Within r2SCAN, a slab cut parallel to the (100) plane of Nb4SiBi2 (about 10 Å thick, orientation given in the ordered crystal's axes, with vanadium in place of the outermost niobium) is found to have a calculated band gap of 0.00 eV.
Within HSE06, a (101) slab of NiIr4W5 [P4/mmm, tetragonal] (10.8 Å slab) is found to have a calculated band gap of 0.00 eV.
Within HSE06, Cu2Hf2GeSiSb2 [P-4m2, tetragonal] is found to have a calculated band gap of 0.00 eV.
A (110) film of CoGaGe (about 10 Å thick (on the ordered crystal's own axes), with Fe for the outermost Co) was studied in LDA, where its calculated band gap equals 0.00 eV.
Within r2SCAN, a (001) film of Pd4Au5 (about 12 Å thick ({100} on the underlying cubic axes), with Ag for the outermost Au) is found to have a calculated band gap of 0.00 eV.
Within HSE06, perovskite CoYbO3 (remark: 4f levels left out) is found to have a calculated band gap of 3.19 eV.
Within GAM, the (10-10) surface of CaVGe3 [P63/mmc] (21.3 Å film) is found to have a calculated band gap of 0.00 eV.
Within WC, a (001) slab of Cu3AuPd [C2/c, monoclinic] (4.3 Å slab) is found to have a calculated band gap of 0.00 eV.
A (100) slab of InZnAu4Sr [I-4m2, tetragonal] (3.5 Å slab) was studied in HSE06, where its calculated band gap equals 0.00 eV.
Within r2SCAN, the (11-20) surface of MgCuAs [P63mc] (4.1 Å film) is found to have a calculated band gap of 0.38 eV.
A (100) slab of Co8Fe [I4/mmm, tetragonal] (7.4 Å slab) was studied in r2SCAN, where its calculated band gap equals 0.00 eV.
Within vdW-DF2, Ti3Ru3Ni2Al2 [Amm2] is found to have a calculated band gap of 0.00 eV.